CaZn11Al (C2/m) | r²SCAN | mean Ca Bader volume 13.7 Å3 | mean Zn Bader volume 16.0 Å3 | mean Al Bader volume 11.6 Å3
LaTaN2S (P4mm) | r²SCAN | mean La Bader volume 19.4 Å3 | mean Ta Bader volume 11.7 Å3 | mean N Bader volume 14.8 Å3 | mean S Bader volume 29.4 Å3
Ni3RhTe8 (C2/m) | r²SCAN+rVV10 | mean Ni Bader volume 12.7 Å3 | mean Rh Bader volume 17.6 Å3 | mean Te Bader volume 27.7 Å3
V2Ni3Pt4 (C2/m) | r²SCAN | mean V Bader volume 8.9 Å3 | mean Ni Bader volume 10.8 Å3 | mean Pt Bader volume 16.9 Å3
ICl2 (P1) | r²SCAN+rVV10 | mean I Bader volume 34.7 Å3 | mean Cl Bader volume 30.6 Å3
LaIrPH (P4/nmm) | r²SCAN | mean La Bader volume 20.9 Å3 | mean Ir Bader volume 17.5 Å3 | mean P Bader volume 17.8 Å3 | mean H Bader volume 9.6 Å3
InSnCl3 (R-3) | r²SCAN+rVV10 | mean In Bader volume 29.2 Å3 | mean Sn Bader volume 27.9 Å3 | mean Cl Bader volume 31.4 Å3
Fe6Rh5Pt (P2/m) | r²SCAN | mean Fe Bader volume 10.2 Å3 | mean Rh Bader volume 16.4 Å3 | mean Pt Bader volume 18.7 Å3